Calculations on Ca2CrRuO6 [P21/c] with r2SCAN+U yield a shear elastic modulus of 98 GPa and a Young's modulus of 249 GPa.
With PBEsol, we obtain for Zr₂BeBN [R3m, #160] a shear elastic modulus of 178 GPa and a Young's modulus of 419 GPa.
Calculations on PdCrNbO6 [P-421m] with r2SCAN yield a shear elastic modulus of 92 GPa and a Young's modulus of 242 GPa.
With r2SCAN, we obtain for Li₂HfPd₂Ag [P4/mmm, #123] a shear elastic modulus of 34.5 GPa and a Young's modulus of 91.9 GPa.
Calculations on Li₃Zr₈N₁₂ [Cmmm, #65] with r2SCAN yield a shear elastic modulus of 106 GPa and a Young's modulus of 267 GPa.
With r2SCAN, we obtain for Cr2ZrVO6 [R3] a shear elastic modulus of 88 GPa and a Young's modulus of 232 GPa.
With r2SCAN, we obtain for MnTa2NbS6 [P-1] a shear elastic modulus of 46 GPa and a Young's modulus of 111 GPa.
Calculations on Cd4Mn5Te9 [I-4m2] with r2SCAN+rVV10 yield a shear elastic modulus of 12.5 GPa and a Young's modulus of 34.3 GPa.
With r2SCAN, we obtain for CaPr₂Y₂Zn₃ [P4/mmm, #123] a shear elastic modulus of 23 GPa and a Young's modulus of 58 GPa.
With r2SCAN, we obtain for Tl3IO6 [R3] a shear elastic modulus of 14 GPa and a Young's modulus of 37 GPa.
With r2SCAN+rVV10, we obtain for ordered K₀.₅Na₀.₅VMoO₆ [P1, #1] a shear elastic modulus of 31 GPa and a Young's modulus of 80 GPa.
Calculations on Ba₄MgGe₂N₆ [Fddd, #70] with r2SCAN yield a shear elastic modulus of 28 GPa and a Young's modulus of 74 GPa.
Calculations on Mo₃O₇F₂ [Cmcm, #63] with r2SCAN yield a shear elastic modulus of 92 GPa and a Young's modulus of 237 GPa.
Calculations on K₅CaNi₆O₁₂ [P1, #1] with r2SCAN+U yield a shear elastic modulus of 27 GPa and a Young's modulus of 72 GPa.
Calculations on LaB3O6 [P21/c] with r2SCAN yield a shear elastic modulus of 112 GPa and a Young's modulus of 279 GPa.
Calculations on CuVMoO₆ [C2, #5] with r2SCAN yield a shear elastic modulus of 79 GPa and a Young's modulus of 202 GPa.
With r2SCAN, we obtain for barium metagermanate (BaGeO₃) [P6₃cm, #185] a shear elastic modulus of 39 GPa and a Young's modulus of 101 GPa.
With r2SCAN, we obtain for cubic scandium(III) hydride a shear elastic modulus of 44 GPa and a Young's modulus of 118 GPa.
With r2SCAN+U, we obtain for K₂CuOsO₆ [I4/mmm, #139] a shear elastic modulus of 48 GPa and a Young's modulus of 121 GPa.
With r2SCAN, we obtain for Fe₃Ni₂ [R3̄m, #166] a shear elastic modulus of 60 GPa and a Young's modulus of 163 GPa. Experiment gives Fe0.60Ni0.40 (alloy, Fm-3m) a shear modulus of 72 GPa (paramagnetic-state modulus).
Calculations on Ni₂FeF₆ [P4₂/mnm, #136] with r2SCAN+U yield a shear elastic modulus of 40 GPa and a Young's modulus of 109 GPa.
Calculations on Li₂BeSnTe₄ [Pm, #6] with r2SCAN+rVV10 yield a shear elastic modulus of 8 GPa and a Young's modulus of 23 GPa.
With r2SCAN, we obtain for ScHfN2 [P4/nmm] a shear elastic modulus of 185 GPa and a Young's modulus of 444 GPa.
Calculations on NdOBr [P4/nmm] with r2SCAN+rVV10 yield a shear elastic modulus of 32 GPa and a Young's modulus of 79 GPa.